Simulation summary

- otherwise hydrogen-covered silicon (110) face, band of the Si-Cl stretch of Cl bonded to Si (mixed with the motion of the slab's own bonds; 2 modes per cell) at the reacting site after the step SiH2Cl2(g) → SiH2Cl* + Cl* (at two bonded surface atoms (bare Si and bare Si)), cell covering 1.3 square nanometres: GGA-PBEsol (remark: not checked against measurements; the product may have lower forms) infrared intensity I⊥ (per cell, field perpendicular to the surface plane) 35 km/mol